r2SCAN ΔSCF on r2SCAN+rVV10 geometries predicts that an F atom (in ClF, which has no bond to the surface; bonded to Cl; accepting an H bond from O) of reacted ClF3 (split into ClF (with no bond to the surface) and 2 × F (on Hf)) on amorphous HfO2 with 6.7 OH groups/nm² (surface coverage 0.84 nm⁻²) (remark: not checked against measurements; one small patch, and a learned potential made the glass; other products may be lower) has an initial-state contribution to the F 1s XPS shift relative to F bonded to Cl in the isolated ClF3 molecule, averaged over 3 such atoms of -1.82 eV. r2SCAN ΔSCF on r2SCAN+rVV10 geometries predicts that an F atom (in F4S, which has no bond to the surface; bonded to S; accepting an H bond from O; one of 2 alike) of reacted SF6 (split into F4S (with no bond to the surface) and 2 × F (on Si)) on Si0.5Ge0.5(100) slab with one Si-bound OH and one Ge-bound H per dimer, alternating between the two sides of the row (surface coverage 0.82 nm⁻²) (remark: not checked against measurements; one random arrangement of the alloy; other products may be lower) has a F 1s BE shift, initial-state part (reference: F bonded to S in gas-phase SF6) of -2.15 eV. r2SCAN ΔSCF on r2SCAN+rVV10 geometries predicts that an F atom (in F5W; bonded to W) of the adsorbed product of the step O-H* + WF6 → O-WF5* + HF on 4H-SiC(0001), with one OH on each top Si atom (coverage 1.02 per nm²) (remark: not checked against measurements; an idealized termination; the product may have lower forms) has a F 1s BE shift, initial-state part (reference: F bonded to W in gas-phase WF6) of -1.80 eV. r2SCAN ΔSCF on r2SCAN+rVV10 geometries gives an F atom (bonded to H, and to Si of the surface) of intact adsorbed HF on bare (10-10) face of beta-Si3N4 (surface coverage 0.76 nm⁻²) (remark: not checked against measurements; at best metastable, as a reacted form is lower) a F 1s BE shift, initial-state part (reference: F bonded to H in gas-phase HF) of 4.22 eV.